Computed values

| Compound | Symmetry | Case | experiment | Method | Remark | Result |
|---|---|---|---|---|---|---|
| Cu2LaMgZn2 | P-3m1 | - | - | rev-vdW-DF2 | - | average DOS within approximately ±0.2 eV of the Fermi level 0.700 states/eV per atom |
| ordered LiCl0.5I0.5 | I-42d | - | - | PBE0 | - | calculated smallest direct gap 6.202 eV |
| GaIn2Lu2N5 | R-3m | - | - | PBE0 | - | calculated smallest direct gap 3.075 eV |
| FGdTe | P4/nmm | - | - | hybrid DFT (HSE06) | - | calculated band gap Eg 0.91 eV |
| TiPSe | Immm | - | - | DFT (PBEsol) | - | lowest zone-center optical phonon frequency (negative if imaginary) 137.6 cm^-1 |
| ZrMo2O8 | C2/c | -2.25% uniaxial strain along [001] | - | TASK | - | calculated band gap Eg 3.72 eV |
| CoF6Sn | R-3 | - | - | DFT (PBEsol) | - | calculated band gap Eg 0.47 eV |
| BaGeS2 | Pm | - | - | WC | - | formation energy per atom -1.25 eV per atom |
| CaIr4Y | F-43m | +1% (001) biaxial strain | - | PET-OMat-S (machine-learned potential) | - | lowest zone-center optical phonon frequency (negative if imaginary) 47.91 cm^-1 |
| AlCuIn4S8 | P-42m | - | - | r2SCAN+D3(BJ)-ATM | - | V/N 23.8 Å³ per atom |
| Ag5Ti | P4/mmm | - | - | PET-OMat-S (machine-learned potential) | - | bulk modulus B0 92 GPa |
| Cu2In4SbPTe4 | C222 | - | - | hybrid DFT (HSE06) | - | calculated smallest direct gap 0.716 eV |
| Au2In3Ir | P4/mmm | - | - | rMS-RPBEl | - | formation energy per atom -0.05 eV per atom |
| ilmenite nickel titanate | - | uniaxial [0001] strain of -1% | unstrained NiTiO3 (ilmenite, R-3): ordered moment = 2.25 μB (for Ni) | hybrid DFT (HSE06) | not the ground state | maximum atom-resolved spin moment 1.738 Bohr magnetons; energy relative to the unstrained structure 0.750 meV/atom; tension-positive uniaxial stress -2.388 GPa |
| MgHgSn2P4 | I-4 | - | - | DFT-LDA | - | hole effective mass (harmonic mean over directions) 0.176 m0 |
| CuKS | Cmcm | - | - | AM05 | doubtful | hole effective mass (harmonic mean over directions) 1.005 m0 |
| ordered KMgAs0.5P0.5 | P21/m | superlattice with a 2 + 2 repeat | - | DFT (PBEsol) | - | V/N 25.5 Å³ per atom |
| GePTl | P3m1 | - | - | PET-MAD-S 1.6 (machine-learned potential) | - | bulk modulus B0 57 GPa |
| delta′-niobium nitride | - | uniaxial [1-100] strain of +0.75% | - | DFT (r2SCAN) | - | lowest zone-center optical phonon frequency (negative if imaginary) 170.8 cm^-1 |
| BeSeTe4Zn4 | Imm2 | +1% (100) biaxial strain | - | DFT (PBEsol) | - | calculated band gap Eg 1.28 eV |
| NiAs-type TiAs | P63/mmc | at 4 GPa | - | PBEsol+DMFT | - | largest persistent d-electron local moment in the paramagnet 0.175 Bohr magnetons; largest instantaneous d-shell magnetic moment 1.606 Bohr magnetons; m*/m_band 1.224 |
| ordered CdPbSe0.5Te1.5 | P3m1 | - | - | DFT (PBEsol) | without LO-TO splitting | highest-frequency Γ mode without LO–TO splitting 148 cm^-1 |
| AgHf4Pt | P4/mmm | - | - | DFT (r2SCAN) | - | average DOS within approximately ±0.2 eV of the Fermi level 0.511 states/eV per atom |
| AgGeS4Sc | I-4 | - | - | DFT (PBEsol) | - | C13 32.19 GPa; C33 47.39 GPa; C44 12.23 GPa; VRH Poisson's ratio 0.376; speed of sound (longitudinal, polycrystalline) 3.353 km/s; polycrystalline transverse sound velocity 1.493 km/s |